Compound; Space group; Case; Functional; Remark; Result
ligand-exchange intermediate for WOF4(g) + AlH3(g) → WH(O)F3(g) + AlH2F(g); -; in the singlet state, with the new bonds and those yet to be cleaved; ωB97X-V; -; "W···Al separation in the additional bonding contact between the reactants 3.03 Å; MBO of the extra W–Al bond between the two reactants 0.16; sum of Hirshfeld charges on the atoms of the first reactant -0.08 e"
amorphous SiO2 with 4.1 OH per nm²; -; reaction O-H* + PH2(tBu) → O-PH(tBu)* + H2 (PH2(tBu) = (tert-butyl)phosphine), 1.45 nm² cell; optB88-vdW//r2SCAN+rVV10; "r2SCAN+rVV10 missed its lab check on barriers; one patch of a glass that a learned potential made; the slab has a lower form"; "activation energy from the adsorbed state 2.74 eV; transition-state energy relative to the separated reactants 1.70 eV"
monoclinic ZrO2; -; Pt replacing Zr; DFT-HSE06; "spin-orbit coupling matters here, and is left out; less sure for a partly filled d or f shell; a charge may not be stable; the carriers may be the host's own; the host's gap may be too narrow"; "E(2+/+) - E_VBM 0.05 eV; E_CBM - E(2+/+) 5.21 eV"
clean α-Al2O3(0001) surface; -; ordered monolayer of the thiol C10H5F17S (R-SH → RS* + H*, R = 1H,1H,2H,2H-perfluorodecyl, H* on a surface anion), grafting density 2.04 molecules/nm², 2 per simulation cell; rev-vdW-DF2; "this kind of calculation missed its lab check; such tilts were far too large; a surface atom has sunk, which raises the work function, and another form may be as low"; mean chain tilt from the substrate normal 57 degrees
N-doped tetragonal (P42/nmc) HfO2 with N on 6.25% of anion sites and charge-compensating O vacancies on 3.12% of O sites; -; Hf32O58N4 periodic cell, no epitaxial constraint, relaxed lattice; HSE06 on r2SCAN+rVV10 geometries; "not checked against measurements; the tetragonal cell is distorted, and is tetragonal only on average"; theoretical Eg (counting any defect levels) 5.28 eV
aqueous cleavage of the Si-Si bond of SiH-Si at a corner of a ten-atom cage cut from silicon and capped with H, as on a (111) face (a cluster model of silicon) by water; -; model with 3 extra explicit waters, reacting associatively in pure water; ωB97M-V/SMD//B3LYP-D4; "this method missed its lab check; in ωB97M-V/SMD it lies below a neighboring minimum, so is no barrier from that side"; "ΔG_TS1 vs. isolated reactants (Si–O bond making plus 2 H transfers, T = 25 °C) 116.2 kJ mol⁻¹; Gibbs free energy of TS3 (2 H transfers) relative to the separated reactants at 25 °C 128.2 kJ mol⁻¹"
Au2/Pt(111); -; unreacted adsorbed state; r2SCAN+rVV10; "this method missed its lab check; the program warned about an electronic state"; energy of the heaped or upright form less the flat-lying form 1.58 eV
a-HfO2 (6.7 OH/nm²); -; "reaction O-H* + Hf(NMe2)4 → O-Hf(NMe2)3* + HNMe2 (Hf(NMe2)4 = tetrakis(dimethylamido)hafnium) at a full inhibitor layer of acetylacetone (enol) (bound by Hacac + OH* → C5H7O2* + H2O; 3.3 per nm²), lateral cell area: 1.19 nm²"; optB88-vdW//r2SCAN+rVV10; "not checked against measurements; a surface atom is drawn up, over an unknown barrier; from a constrained structure, not a true saddle; one patch of a glass that a learned potential made; the top may be a constrained point on the way into the layer; the true top may be higher"; "transition-state energy relative to the separated reactants 1.05 eV; activation energy from the adsorbed state 2.05 eV; change in transition-state energy due to the inhibitor (inhibited − uninhibited, most favorable site on each) 3.06 eV"
InGaZnO4 in the amorphous phase; -; "O atom (bonded to 1 Ga and 2 Zn; 2.91 Å from the defect) at interstitial H (charge +1; as a hydroxyl; nearest metals Ga at 2.5 Å, Ga at 2.6 Å, In at 2.6 Å, Ga at 2.9 Å and Zn at 3.1 Å)"; DFT-r2SCAN; "such values missed their lab check; a learned potential made the glass"; "¹⁷O QCC (C_Q) 5.01 MHz; quadrupole asymmetry parameter η 0.50"
β-Si3N4 (0001) facet functionalized with NH2 at 6.0/nm² and NH at 6.0/nm²; -; "N atom (in C2H9N2Si; bonded to 2 C and Si) of the adsorbed product of the step N-SiH(NMe2)2* + NH3 → N-SiH(NH2)(NMe2)* + HNMe2 (earlier: SiH(NMe2)3 binds at N-H and loses NMe2 as HNMe2), 0.67 nm⁻² coverage"; r2SCAN on r2SCAN+rVV10 geometries; the product may have lower forms; "Q_Bader of N (ground state) -1.55 e; final-state partial charge on N from Bader analysis, including the charge of the core hole -1.33 e; number of electrons gained by the adsorbate on core-hole formation from Bader analysis, which overestimates the charge transfer 0.11"
O(2×2)/Ru(0001) surface with hcp-site O at 1/4 ML coverage; -; C atom (bonded to O and S, and to 3 Ru of the surface) of intact adsorbed COS, 0.99 nm⁻² coverage; RPBE ΔSCF on r2SCAN+rVV10 geometries; "not checked against measurements; partly dissociated, with a bond stretched by over 18%; at best metastable, as a reacted form is lower"; XPS chemical shift of C 1s vs. C bonded to O and S in the free COS molecule, corrected by adding the adsorbate-free surface's work function -4.50 eV
a free-standing (100) film of 3 cation layers cut from cubic (fluorite, Fm-3m) CeO2; -; bare; HSE06 on r2SCAN+rVV10 geometries; "not checked against measurements; the k-mesh can miss a band edge"; "ionisation energy (mean of both faces) 7.76 eV; E_vac − E_CBM averaged over both faces 4.47 eV; theoretical Eg (counting any surface states) 3.29 eV"
dangling bond on an N atom bonded to two Si, near the Si4O5N2–Si(001) interface; -; 4.6 Å into the amorphous Si4O5N2 from interface 2, total charge 0, reaction: N• + H2 → N-H + H; LC-ωPBE; "one path at one site in one model; not checked against measurements"; reverse activation energy 0.97 eV
graphene with an adsorbed In_5 cluster; -; unreacted adsorbed state; r2SCAN+rVV10; this method missed its lab check; energy of the heaped or upright form less the flat-lying form -0.03 eV
gaseous Cu(Me-amd); -; name: (N,N'-dimethylacetamidinato)copper; ωB97M-V//ωB97X-D3(BJ); not checked against measurements; adiabatic ionisation energy 6.81 eV
diamond cubic Si; Fd-3m; Re on Si's site, charge -1, no free-carrier scattering, 1e20 defects/cm³; r2SCAN + T-matrix and Boltzmann transport; this method missed its lab check on dopants that give free carriers; "κ_lat(200 K) 76.5 W m-1 K-1; κ_lat(400 K) 48.1 W m-1 K-1; κ_lat(600 K) 35.8 W m-1 K-1"